Compound, Symmetry, System, Method, Remark, Result
Si2P2O, Cmc21, -2% biaxial strain in the (001) plane, HSE, -, computed smallest direct gap 2.308 eV
TaHfSe4, P2/m, "+2.4% biaxial strain in the (100) plane, other dimensions held", PBE+D3(BJ), without LO-TO splitting, highest zone-center phonon frequency 234 cm⁻¹
PtRu, P4/mmm, -0.8% biaxial strain in the (001) plane, r²SCAN, -, lattice constant a 2.693 Å; lattice constant c 3.941 Å; density 17.21 g/cm³; mean distance to the nearest neighbour 2.693 Å; shortest distance from Pt to its first shell of neighbours 2.693 Å; longest distance from Pt to its first shell of neighbours 2.740 Å
Ga2Cu3ScO6, C2/m, -, r²SCAN, -, mean electron effective mass 0.59 electron masses
Ti3SrO6, P4/mmm, -, r²SCAN, -, density of states within about 0.2 eV of the Fermi level 0.217 states/eV per atom; spin polarisation near the Fermi level 70.74 %; largest spin moment on one atom 1.638 μB
CuCo, P-6m2, +2% uniaxial strain along [11-20], RPBE, -, "density of states within about 0.2 eV of the Fermi level 0.941 states/eV per atom; mean Fermi velocity 3.332 10⁵ m/s; spin polarisation near the Fermi level -65.32 %; largest spin moment on one atom 1.684 μB; energy relative to the unstrained cell 2.201 meV/atom; uniaxial stress, positive in tension 2.857 GPa"
GaGe, I-4m2, on the lattice of SnGe, GGA-PBE, -, computed band gap 0.00 eV
ordered Zr0.25Ti0.75Si2, Cm, -, GGA-PBE, -, density of states within about 0.4 eV of the Fermi level 0.275 states/eV per atom
Ag6TiMn2F18, P-3m1, -, PBE+U, -, lattice constant a 9.925 Å; lattice constant c 4.843 Å
HfSnS4, P3m1, on the lattice of SnPtS4, PBE+D3(BJ), -, mean distance to the nearest neighbour 2.539 Å; mean distance from the Hf site to its 6 nearest neighbours 2.526 Å
SnPtS4, P-3m1, -, r2SCAN+rVV10, without LO-TO splitting, highest zone-center phonon frequency 363 cm⁻¹
TiGe, P-3m1, -, GGA-PBEsol, -, density of states within about 0.2 eV of the Fermi level 0.917 states/eV per atom